Within PBEsol (partly with r²SCAN force constants) + T-matrix and Boltzmann transport, P on O's site in wurtzite ZnO in P63mc (neutral, 1 unpaired electron, 1e20 defects/cm³, averaged over directions) (remark: the same calculation in r2SCAN missed its lab check; leaves out scattering by the defect's spin or reorientation; the change in the bonds probably reaches beyond the atoms calculated; sensitive to a small gap between the defect's levels) is found to have a κ$_{L}$ (300 K, defect mass perturbation only) of 45.9 W/m·K and a lattice thermal conductivity at 300 K with defect scattering from force-constant changes only of 28.7 W/m·K.
Within HSE06 on r²SCAN geometries, an In atom (bonded to 5 O at 2.00 to 2.24 Å) in a-In–Ga–Zn–O with cation ratio In:Ga:Zn = 10:1:1 (sample 1, generated by quenching, no defect introduced) (remark: such values missed their lab check, which had only other elements; a learned potential made the glass) is found to have a ¹¹⁵In quadrupolar coupling constant C_Q of 215 MHz.
Within ωB97X-D3(BJ), the gas-phase ligand exchange Al(CH3)2Cl + Al(CH3)2Cl → Al(CH3)Cl2 + Al(CH3)3 is found to have a Al-C distance (reacting bond in the reactant) of 1.94 Å, a Al-C Mayer bond order (reacting bond in the reactant) of 1.10, a Al-Cl distance (reacting bond in the reactant) of 2.11 Å, a Al-Cl Mayer bond order (reacting bond in the reactant) of 1.14 and a Hirshfeld charge on the Al in the reactant of 0.58 e.
gaseous SnCl3(py) (name: trichloro(pyridine)tin) was studied in ωB97M-V//ωB97X-D3(BJ) (remark: not checked against measurements), where its adiabatic electron affinity EA_ad (anion fragments into a weakly bound complex) equals 3.65 eV.
An O atom (bonded to 1 In, 1 Ga and 2 Zn; to 1 In and 2 Zn without the defect; 3.82 Å from the defect) at interstitial H (charge -1; as H on metal; nearest metals Zn at 1.6 Å, In at 1.8 Å, In at 3.2 Å, In at 3.4 Å and Ga at 3.5 Å) in amorphous In-Ga-Zn oxide (In:Ga:Zn = 2:1:1) was studied in DFT (r2SCAN) (remark: such values missed their lab check; a learned potential made the glass; usually not the lowest form at this charge; includes a lasting rearrangement of the glass), where its ¹⁷O C_Q equals 1.20 MHz and its quadrupolar asymmetry equals 0.44.
Ti on Hf's site in HfO2 in Pca21 was studied in r²SCAN with HSE06 band edges (remark: such peaks were too low in GaN; this method missed its lab check on levels), where its luminescence band maximum for radiative capture of a hole by the defect with charge -1 equals 3.03 eV.
the aqueous oxidation of the Si-Si bond of SiH2(OH)-Si(SiH3)(GeH3)2 (a cluster model of SiGe) by peracetic acid (3 additional H2O treated explicitly, etchant at 1 mol dm⁻³, oxidation in one elementary step as an alternative to the lowest route found) was studied in LC-ωPBE-D3(BJ)/SMD//B3LYP-D4 (remark: this method missed its lab check), where its Gibbs energy of activation at 25 °C taken as the largest increase from the reactants or any preceding minimum equals 107.0 kJ mol⁻¹.
Within r²SCAN on r²SCAN+rVV10 geometries, one CO molecule in non-crystalline silicon oxycarbide containing 9 atom % C but no H (simulation cell Si$_{42}$C$_{10}$O$_{64}$) (remark: not checked against measurements; the glass is a bond-switching model; for the intact gas, which may also react with the glass) is found to have a median permeation activation energy E$_{P}$ (5 cells, maximum along the most favorable pathway through the glass, measured from the free gas) of 0.73 eV and a median E$_{a}$ for diffusion (highest transition state on the easiest route through the glass vs. the most stable site, n = 5 cells) of 0.85 eV.
the reaction Al(CH3)* → Al* + CH3* on Mo(321) was studied in r²SCAN+rVV10//rev-vdW-DF2 (remark: the same calculation in rev-vdW-DF2 missed its lab check), where its activation barrier relative to the adsorbed reactant equals 0.14 eV.
H2 adsorbed on a full inhibitor layer of butylphosphonic acid (bound by BuPO3H2 + OH* → PC4H10O3* + H2O; 0.7 per nm²) on methylated a-SiO$_{2}$ (SiOCH model) with 2.8 Si-CH$_{3}$ and 1.4 OH per nm² (surface cell area 1.45 nm²) was studied in transition-state theory on optB88-vdW//r²SCAN+rVV10 (remark: r2SCAN+rVV10 missed its lab check on layers' densities and losses; one patch of a glass that a learned potential made; the slab may have a lower form), where its log10[k$_{des}$,mol (s⁻¹)] at 150 °C equals 12.7, its log10[k$_{des}$,mol (s⁻¹)] at 250 °C equals 12.8, its log10[k$_{des}$,mol (s⁻¹)] at 350 °C equals 12.9 and its log10[k$_{des}$,mol (s⁻¹)] at 450 °C equals 12.9.
Within rev-vdW-DF2, an ordered monolayer of the carboxylic acid C19H38O2 (R-COOH → RCOO* + H*, R = octadecyl, H* on a surface anion) on pristine (0001) face of the α polymorph of Al$_{2}$O$_{3}$ (areal density 2.56 nm⁻², 1-molecule supercell) (remark: this kind of calculation missed its lab check; a surface atom has sunk, which raises the work function, and another form may be as low) is found to have a d$_{SAM}$ (top uncoated-surface atom to top adsorbate atom, excl. H) of 14.2 Å.
Within ωB97M-V/SMD//B3LYP-D4 with 12 explicit outer waters plus a DLPNO-CCSD(T) correction found without them, the protolytic equilibrium [GaF$_{3}$(H$_{2}$O)$_{3}$] ⇌ [GaF$_{3}$(OH)(H$_{2}$O)$_{2}$]⁻ + H⁺ in aqueous medium (remark: the same calculation in ωB97M-V/SMD missed its lab check; the method's mean absolute error on like measurements is 1.9 log units) is found to have a negative base-10 logarithm of the acid dissociation constant at 25 °C of 9.5.
chlorine-modified amorphous InGaZnO$_{4}$ (bare starting surface, 1.7 substitutions/nm², each replacing one O with 2 Cl) (1.16 nm² supercell) was studied in r²SCAN+rVV10 (remark: one patch of a glass that a learned potential made), where its number of broken back bonds per cell equals 0.0.
SiI$_{3}$CH$_{3}$(ads) → SiI$_{2}$CH$_{3}$(ads) + I(ads) on Si-terminated tetragonal MoSi$_{2}$(112) was studied in r²SCAN+rVV10//rev-vdW-DF2 (remark: not checked against measurements), where its reaction energy with each species adsorbed separately equals -1.61 eV.
Within r²SCAN+rVV10, a single layer of NbOI$_{2}$-type NbOCl$_{2}$ (non-polar counterpart constrained to the polar unit cell, with +2% strain applied biaxially) (remark: not checked against measurements) is found to have an E$_{tot}$ − E$_{tot}$(polar) of 155.67 meV per 8-atom cell.
The intrinsic SF on (111) in boron arsenide in F$\bar{4}$3m (at an electron carrier density n$_{e}$ of 10×10^20 cm^-3) was studied in DFT (r2SCAN) (remark: not checked against measurements), where its planar fault energy equals 73.8 mJ/m².